Compound; Space group; System; Functional; Remark; Total boron spin population [electrons]; Total carbon spin population [electrons]; Total hydrogen spin population [electrons]; Total nitrogen spin population [electrons]
h-boron nitride; P6₃/mmc, No. 194; nearest-neighbor C_{N}–Hᵢ pair, experimental lattice constants, -1 charge state, S = 1/2, approximate C_3v symmetry; HSE06 hybrid DFT; this charge is never the stable one; 0.65; 0.07; 0.19; 0.09